Ca2ScRuO6 (P2_1/c, No. 14) by r²SCAN -> bulk modulus divided by modulus of rigidity 1.86, vl 8.01 km s⁻¹, transverse elastic wave velocity vt 4.48 km s⁻¹, mean sound velocity vm 4.99 km s⁻¹, θ_Debye 652 K, κph,min 1.8 W/(m K)
Ca2Ga2Se2S3 (P-3m1) by r2SCAN+rVV10 -> bulk modulus divided by modulus of rigidity 1.83, vl 4.32 km s⁻¹, transverse elastic wave velocity vt 2.43 km s⁻¹, mean sound velocity vm 2.70 km s⁻¹, θ_Debye 279 K, κph,min 0.61 W/(m K)
Sc3Pt3Al8 (C2/m) by r²SCAN (remark: metallic, and in good metals electrons carry most of the heat) -> bulk modulus divided by modulus of rigidity 2.35, vl 5.37 km s⁻¹, transverse elastic wave velocity vt 2.80 km s⁻¹, mean sound velocity vm 3.13 km s⁻¹, θ_Debye 364 K, κph,min 0.93 W/(m K)
CaNi4Zn (P-6m2, No. 187) by r²SCAN (remark: metallic, and in good metals electrons carry most of the heat) -> bulk modulus divided by modulus of rigidity 2.01, vl 5.55 km s⁻¹, transverse elastic wave velocity vt 3.04 km s⁻¹, mean sound velocity vm 3.39 km s⁻¹, θ_Debye 419 K, κph,min 1.1 W/(m K)
TaNb14Mo (P4/mmm) by r²SCAN (remark: metallic, and in good metals electrons carry most of the heat) -> bulk modulus divided by modulus of rigidity 8.48, vl 4.78 km s⁻¹, transverse elastic wave velocity vt 1.53 km s⁻¹, mean sound velocity vm 1.74 km s⁻¹, θ_Debye 198 K, κph,min 0.64 W/(m K)
MnSb2F8 (C2/m, No. 12) by r2SCAN+U+rVV10 -> bulk modulus divided by modulus of rigidity 2.79, vl 3.54 km s⁻¹, transverse elastic wave velocity vt 1.74 km s⁻¹, mean sound velocity vm 1.96 km s⁻¹, θ_Debye 239 K, κph,min 0.65 W/(m K)
Sc2Ir12B7 (P-6, No. 174) by r²SCAN (remark: metallic, and in good metals electrons carry most of the heat) -> bulk modulus divided by modulus of rigidity 4.20, vl 4.90 km s⁻¹, transverse elastic wave velocity vt 2.08 km s⁻¹, mean sound velocity vm 2.36 km s⁻¹, θ_Debye 303 K, κph,min 0.94 W/(m K)
SrCu2S2 (I4/mmm, No. 139) by r²SCAN -> bulk modulus divided by modulus of rigidity 2.70, vl 4.71 km s⁻¹, transverse elastic wave velocity vt 2.34 km s⁻¹, mean sound velocity vm 2.63 km s⁻¹, θ_Debye 300 K, κph,min 0.77 W/(m K)
CaNiIn5 (P4/mmm, No. 123) by r²SCAN (remark: metallic, and in good metals electrons carry most of the heat) -> bulk modulus divided by modulus of rigidity 2.11, vl 3.67 km s⁻¹, transverse elastic wave velocity vt 1.98 km s⁻¹, mean sound velocity vm 2.21 km s⁻¹, θ_Debye 233 K, κph,min 0.53 W/(m K)
CsMnBr3 (P6_3/mmc, No. 194) by r2SCAN+U+rVV10 -> bulk modulus divided by modulus of rigidity 2.23, vl 2.59 km s⁻¹, transverse elastic wave velocity vt 1.37 km s⁻¹, mean sound velocity vm 1.53 km s⁻¹, θ_Debye 144 K, κph,min 0.29 W/(m K)
MgZr5In6 (C2/m, No. 12) by r²SCAN (remark: metallic, and in good metals electrons carry most of the heat) -> bulk modulus divided by modulus of rigidity 1.76, vl 4.69 km s⁻¹, transverse elastic wave velocity vt 2.66 km s⁻¹, mean sound velocity vm 2.96 km s⁻¹, θ_Debye 315 K, κph,min 0.71 W/(m K)
Y2ScAs2 (P4/mbm, No. 127) by r²SCAN (remark: metallic, and in good metals electrons carry most of the heat) -> bulk modulus divided by modulus of rigidity 1.61, vl 5.28 km s⁻¹, transverse elastic wave velocity vt 3.08 km s⁻¹, mean sound velocity vm 3.41 km s⁻¹, θ_Debye 359 K, κph,min 0.79 W/(m K)
Y4Rh5In (P4/mmm) by r²SCAN (remark: metallic, and in good metals electrons carry most of the heat) -> bulk modulus divided by modulus of rigidity 3.26, vl 4.54 km s⁻¹, transverse elastic wave velocity vt 2.12 km s⁻¹, mean sound velocity vm 2.38 km s⁻¹, θ_Debye 265 K, κph,min 0.68 W/(m K)
La2Cu2Ag (P4/mbm, No. 127) by r²SCAN (remark: metallic, and in good metals electrons carry most of the heat) -> bulk modulus divided by modulus of rigidity 4.35, vl 3.28 km s⁻¹, transverse elastic wave velocity vt 1.37 km s⁻¹, mean sound velocity vm 1.55 km s⁻¹, θ_Debye 162 K, κph,min 0.41 W/(m K)
PrAl3Br12 (P3121) by r2SCAN+rVV10 -> bulk modulus divided by modulus of rigidity 2.00, vl 2.15 km s⁻¹, transverse elastic wave velocity vt 1.18 km s⁻¹, mean sound velocity vm 1.31 km s⁻¹, θ_Debye 119 K, κph,min 0.23 W/(m K)
Ti3NbGa2C2 (P3m1, No. 156) by r²SCAN (remark: metallic, and in good metals electrons carry most of the heat) -> bulk modulus divided by modulus of rigidity 1.36, vl 7.29 km s⁻¹, transverse elastic wave velocity vt 4.44 km s⁻¹, mean sound velocity vm 4.91 km s⁻¹, θ_Debye 609 K, κph,min 1.6 W/(m K)
normal spinel Mg2TiO4 by r²SCAN -> bulk modulus divided by modulus of rigidity 1.88, vl 8.87 km s⁻¹, transverse elastic wave velocity vt 4.94 km s⁻¹, mean sound velocity vm 5.50 km s⁻¹, θ_Debye 748 K, κph,min 2.2 W/(m K); vs measured: longitudinal speed of sound 8.48 km/s (spinel, polycrystal), transverse speed of sound 4.67 km/s (spinel, polycrystal)
KEuPS4 (Pnma, No. 62) by r2SCAN+rVV10 -> bulk modulus divided by modulus of rigidity 3.07, vl 3.20 km s⁻¹, transverse elastic wave velocity vt 1.53 km s⁻¹, mean sound velocity vm 1.72 km s⁻¹, θ_Debye 175 K, κph,min 0.41 W/(m K)
Ca2Ru2Rh3B4 (Fmmm, No. 69) by r²SCAN (remark: metallic, and in good metals electrons carry most of the heat) -> bulk modulus divided by modulus of rigidity 2.12, vl 6.18 km s⁻¹, transverse elastic wave velocity vt 3.33 km s⁻¹, mean sound velocity vm 3.71 km s⁻¹, θ_Debye 462 K, κph,min 1.2 W/(m K)
WNiRu2 (P4/mmm, No. 123) by r²SCAN (remark: metallic, and in good metals electrons carry most of the heat) -> bulk modulus divided by modulus of rigidity 1.91, vl 6.18 km s⁻¹, transverse elastic wave velocity vt 3.43 km s⁻¹, mean sound velocity vm 3.82 km s⁻¹, θ_Debye 480 K, κph,min 1.3 W/(m K)
HoAg2In (Fm-3m, No. 225) by r²SCAN (remark: metallic, and in good metals electrons carry most of the heat) -> bulk modulus divided by modulus of rigidity 3.16, vl 3.56 km s⁻¹, transverse elastic wave velocity vt 1.68 km s⁻¹, mean sound velocity vm 1.89 km s⁻¹, θ_Debye 205 K, κph,min 0.51 W/(m K)
C22H20CuN4O6 (P-1, No. 2) by r2SCAN+rVV10 -> bulk modulus divided by modulus of rigidity 2.22, vl 3.97 km s⁻¹, transverse elastic wave velocity vt 2.10 km s⁻¹, mean sound velocity vm 2.35 km s⁻¹, θ_Debye 333 K, κph,min 1.0 W/(m K)
BaSrBi4 (Pm) by r2SCAN+rVV10 (remark: metallic, and in good metals electrons carry most of the heat) -> bulk modulus divided by modulus of rigidity 1.77, vl 2.63 km s⁻¹, transverse elastic wave velocity vt 1.50 km s⁻¹, mean sound velocity vm 1.66 km s⁻¹, θ_Debye 150 K, κph,min 0.29 W/(m K)
BaPdAl9 (P6_3/mmc, No. 194) by r²SCAN (remark: metallic, and in good metals electrons carry most of the heat) -> bulk modulus divided by modulus of rigidity 1.94, vl 5.73 km s⁻¹, transverse elastic wave velocity vt 3.17 km s⁻¹, mean sound velocity vm 3.53 km s⁻¹, θ_Debye 393 K, κph,min 0.94 W/(m K)